Relaxed structures from a DFT study of Re on Si's site in Si3N4 (P63/m)

They can include metastable forms, forms that only their symmetry keeps from distorting, and reference structures, such as a clean host or a free molecule. Many lattices were held, and may come from another functional. Learned potentials proposed many of the starting structures, and made any amorphous part.

A supercell with the defect (96 N, 1 Re and 71 Si atoms, charge +1), relaxed in HSE06:
168
Lattice="0 -13.173 0 11.4082 -6.5865 0 -3.8027 6.5865 11.6245" pbc="T T T"
N 8.642 -15.357 0.721
Si 5.501 -14.695 0.724
Si 10.038 -14.325 0.717
Re 2.574 -14.186 0.727
N 5.063 -12.995 0.725
N 1.372 -11.23 0.727
N 8.986 -11.2 0.72
Si -0.219 -10.501 0.726
Si 7.399 -10.506 0.724
N 0.006 -8.787 0.725
N 7.609 -8.793 0.73
N 4.826 -8.736 0.732
Si 1.59 -8.101 0.729
Si 9.201 -8.114 0.728
Si 6.242 -7.738 0.736
N 1.411 -6.376 0.728
N 9.024 -6.388 0.727
N 5.2 -4.66 0.732
Si 3.615 -4.003 0.73
N 3.942 -2.283 0.727
N 0.985 -2.14 0.728
N 10.393 -17.588 2.184
Si 7.85 -15.86 2.18
N 6.279 -15.113 2.191
N 10.003 -13.373 2.164
Si 5.162 -12.008 2.191
Si 2.21 -11.559 2.221
Si 9.82 -11.648 2.171
N 6.587 -11.028 2.167
N 3.809 -10.943 2.179
Si 4.022 -9.227 2.183
N 2.424 -8.556 2.18
N 10.03 -8.557 2.189
N 6.217 -6.799 2.191
Si 1.377 -5.432 2.183
Si 8.993 -5.443 2.183
Si 6.033 -5.08 2.19
N 0.006 -4.383 2.178
N 2.79 -4.417 2.183
N 7.616 -4.396 2.178
Si 0.203 -2.668 2.2
N 2.401 -13.292 2.369
N 8.64 -15.357 3.63
Si 5.406 -14.686 3.637
Si 10.028 -14.319 3.614
N 5.196 -12.965 3.632
N 8.98 -11.202 3.62
Si -0.229 -10.481 3.645
Si 7.392 -10.51 3.627
N -0.004 -8.771 3.627
N 4.823 -8.751 3.637
N 7.603 -8.795 3.633
Si 1.589 -8.104 3.635
Si 9.192 -8.113 3.641
Si 6.233 -7.743 3.642
N 1.41 -6.378 3.632
N 9.015 -6.387 3.638
N 5.185 -4.619 3.631
Si 3.601 -3.922 3.639
N 3.809 -2.197 3.63
N 1.366 -11.158 3.667
N 1.019 -2.175 3.654
Si 2.423 -1.175 3.746
Si 5.177 -12.017 5.09
Si 2.205 -11.642 5.111
N 3.798 -10.975 5.084
N 6.582 -11.004 5.078
Si 4.012 -9.257 5.085
N 2.428 -8.551 5.084
N -1.414 -6.785 5.057
N 6.201 -6.792 5.089
Si 1.38 -5.431 5.085
Si 8.984 -5.436 5.09
Si -1.595 -5.062 5.072
Si 6.016 -5.069 5.089
N -0.001 -4.391 5.087
N 2.786 -4.412 5.086
N 7.605 -4.393 5.082
Si 0.203 -2.677 5.106
Si 7.819 -2.68 5.077
N -1.378 -1.972 5.094
N 6.235 -1.966 5.083
N -1.025 2.176 5.094
N 2.388 -0.198 5.152
N 8.624 -15.352 6.526
N 5.208 -12.97 6.538
N 8.974 -11.197 6.52
Si -0.215 -10.497 6.545
Si 7.388 -10.497 6.53
N -0.002 -8.781 6.533
N 4.822 -8.762 6.534
N 7.603 -8.782 6.541
Si 1.591 -8.105 6.535
Si 9.194 -8.107 6.546
Si -1.384 -7.743 6.491
Si 6.224 -7.741 6.539
N 1.406 -6.381 6.536
N 9.015 -6.382 6.543
N 5.177 -4.616 6.537
Si 3.591 -3.915 6.542
N 3.8 -2.198 6.544
Si 5.393 -1.521 6.537
N 1.371 -11.198 6.56
N 1.017 -2.18 6.556
Si 2.419 -1.159 6.586
N -1.414 -6.785 7.926
Si 5.181 -12.022 7.99
N 3.803 -10.978 7.993
N 6.58 -10.997 7.983
Si 4.02 -9.263 7.985
N 2.434 -8.551 7.988
N 6.194 -6.788 7.987
Si 1.374 -5.431 7.984
Si -1.599 -5.057 7.967
Si 6.013 -5.066 7.988
N -0.005 -4.391 7.998
N 2.782 -4.419 7.994
N 7.605 -4.392 7.989
Si 0.205 -2.674 8.005
Si 7.81 -2.679 7.974
N -1.376 -1.966 7.998
N 6.228 -1.973 7.987
N 2.397 -0.203 8.021
Si -2.422 1.154 7.994
Si 2.214 1.521 8.005
N -1.018 2.177 8
Si -1.379 -7.761 9.332
Si 7.376 -10.48 9.431
N 0.007 -8.783 9.448
N 4.838 -8.769 9.434
N 7.602 -8.771 9.447
Si 1.604 -8.1 9.435
Si 6.227 -7.731 9.438
N 1.393 -6.379 9.442
N -2.437 -4.572 9.412
N 5.178 -4.619 9.443
Si 3.59 -3.926 9.446
Si -2.215 -1.517 9.446
Si 5.389 -1.527 9.439
N -2.392 0.208 9.448
N 5.212 0.199 9.442
Si -0.203 2.665 9.447
N -2.783 4.412 9.426
N 1.019 -2.167 9.452
N 3.8 -2.21 9.452
Si 2.429 -1.159 9.461
N 1.383 1.971 9.46
N -1.402 -6.706 10.709
Si 5.192 -12.029 10.896
N 3.814 -10.982 10.897
N 6.591 -11 10.893
Si 4.048 -9.273 10.886
N 2.476 -8.526 10.882
N 6.2 -6.787 10.893
Si 1.359 -5.422 10.883
Si 6.017 -5.063 10.893
Si -1.594 -4.973 10.858
N 0.005 -4.357 10.903
N 2.784 -4.443 10.906
N 7.611 -4.382 10.897
Si 7.808 -2.668 10.88
Si 0.218 -2.641 10.906
N -1.379 -1.97 10.902
N 6.228 -1.971 10.891
N 2.414 -0.212 10.907
Si -2.426 1.154 10.897
Si 2.232 1.506 10.899
N -1.013 2.17 10.901
